At the SevenNet-l3i5 (machine-learned potential) level, tetragonal SrCo2As2 (space group No. 139) shows a lowest optical phonon at the zone centre (negative if imaginary) of 93.07 cm⁻¹.
At the HSE06+D3(BJ) level, Zr2SSeTe2 (space group Pm) shows a density of states within about 0.2 eV of the Fermi level of 0.093 states/eV per atom.
At the HISS+SOC level, BaMg2Si2 (space group I4/mmm) shows a calculated band gap of 0.00 eV.
At the DFT-PBEsol level, orthorhombic Al3Ni2 (space group No. 65) shows a volume of 13.4 Å³ per atom.
According to DFT-r2SCAN, trigonal Ta3TiW2C3 (space group No. 156) has a volume of 13.2 Å³ per atom.
At the DFT-r2SCAN level, In3Ga2Tl2P7 (space group R3m) shows a lowest optical phonon at the zone centre (negative if imaginary) of 26.61 cm⁻¹.
At the r2SCAN+D3(BJ) level, NbO2At (space group Cmcm) shows a lowest optical phonon at the zone centre (negative if imaginary) of -167.1 cm⁻¹.
At the MS-B86bl level, Ti2MoAl5 (space group Pmmm) shows a volume of 15.7 Å³ per atom.
According to DFT-PBEsol, BeSe (space group P42/mnm) (-2% uniaxial strain along [001]) has a volume of 17.6 Å³ per atom.
According to DFT-PBEsol, orthorhombic Hf2TiZr6Ag3 (space group No. 65) (+3% (001) biaxial strain, out-of-plane dimension fixed) has a density of states within about 0.4 eV of the Fermi level of 0.920 states/eV per atom, an energy relative to the unstrained cell of 25.30 meV/atom and a mean in-plane stress, positive in tension of 6.150 GPa.
According to DFT-HSE06, tetragonal SmOsGe3 (space group No. 107) has a density of states within about 0.2 eV of the Fermi level of 0.369 states/eV per atom, a spin polarisation near the Fermi level of 11.13 % and a largest spin moment on one atom of 5.493 μB.
According to DFT-PBEsol, tetragonal BaLuIn2 (space group No. 123) (remark: without LO-TO splitting) has a highest zone-center phonon frequency of 110 cm⁻¹.
At the WC level, VCu3 (space group Pm-3m) shows a volume of 12.4 Å³ per atom.
At the DFT-HSE06 level, tetragonal Ti4IrRh (space group No. 123) (remark: without LO-TO splitting) shows a highest zone-center phonon frequency of 381 cm⁻¹.
According to HISS, tetragonal ordered Mg0.5Zn0.5S (space group No. 122) (+1% uniaxial deformation along [110]) has a lowest optical phonon at the zone centre (negative if imaginary) of 108.7 cm⁻¹.
According to HISS, tetragonal SrPdAl3 (space group No. 107) (+3.38% shear, axes [001] and [110]) (remark: without LO-TO splitting) has a highest zone-center phonon frequency of 295 cm⁻¹.
According to DFT-PBEsol, hexagonal Pt3Ni3Ge2Si (space group No. 189) has a volume of 13.1 Å³ per atom.
According to DFT-PBEsol, MgYNiCu (space group F-43m) has an elastic constant C44 of 29.00 GPa, a Drude plasma energy (mean over directions) of 5.537 eV, a resistivity times mean free path, ρλ (mean over directions) of 9.451 10⁻¹⁶ Ω m², a Poisson's ratio (Hill average) of 0.348, a longitudinal speed of sound in a polycrystal of 4.624 km/s and a transverse speed of sound in a polycrystal of 2.233 km/s.
According to r2SCAN+SOC, L10 VRh has a density of states within about 0.4 eV of the Fermi level of 1.052 states/eV per atom.
At the GFN1-xTB (tight binding) level, wurtzite boron monophosphide (space group No. 186) (-0.8% uniaxial deformation along [11-20]) shows a lowest optical phonon at the zone centre (negative if imaginary) of 191.5 cm⁻¹.
At the HSEsol level, monoclinic ordered Cs1.5Rb0.5LiP (space group No. 6) (+1.5% uniaxial deformation along [100]) shows a calculated smallest direct gap of 1.511 eV.
According to AM05, hexagonal Ti6ZnTe2 (space group No. 189) has a formation energy of -0.41 eV per atom.
At the SevenNet-l3i5 (machine-learned potential) level, tetragonal Pt5GaP (space group No. 123) (-1.5% uniaxial deformation along [110]) (remark: without LO-TO splitting) shows a highest zone-center phonon frequency of 324 cm⁻¹.
At the MS1 level, tetragonal Ag2HfZn3 (space group No. 123) shows a density of states within about 0.2 eV of the Fermi level of 0.387 states/eV per atom.